First-principles data

According to r2SCAN+rVV10, the (0001) surface of GaN, three quarters of its topmost gallium atoms capped by OH and the remainder by H2O, following adsorption of 7.6 HCl per square nanometer (1.05 nm² supercell) (remark: a rebuilt layer, which a real surface needn't reach; the polar slab has an unscreened field; the starting surface has a lower form) has a mean Bader charge of surface Ga bonded to 1 added Cl, after modification of 1.69 e, an initial mean bond distance to back-bonded N neighbours, intact bonds, for surface Ga that takes up 1 added Cl of 1.938 angstrom and a dbb(Ga–N), mean over intact back bonds, after modification, surface Ga bonded to 1 added Cl of 1.947 angstrom.